First-principles data

When N on O's site (1.3 Å outside the electrode's outer plane; nearest its centre are N at 0.0 Å, W at 2.0 Å and W at 2.1 Å) in a stack of amorphous HfO2 between W(110) electrodes with 6.2 more O per nm² is calculated with PBEsol on r2SCAN geometries (remark: atoms' shifts narrowly missed their lab check; one small model of the interface; the stack has a lower, rebuilt form), the initial-state W 4f binding energy shift due to the defect, for a single atom 2.0 Å from the defect centre is -0.05 eV, the initial-state W 4f binding energy shift due to the defect, for a single atom 2.1 Å from the defect centre is -0.05 eV, the initial-state Hf 4f binding energy shift due to the defect, for a single atom 2.1 Å from the defect centre is -0.13 eV, the initial-state W 4f binding energy shift due to the defect, for a single atom 2.2 Å from the defect centre is 0.18 eV, the initial-state O 1s binding energy shift due to the defect, for a single atom 2.5 Å from the defect centre is 0.07 eV and the mean defect-induced chemical shift of the oxygen 1s binding energy (initial state, 2 atoms at 2.7 Å from the defect centre) is 0.06 eV.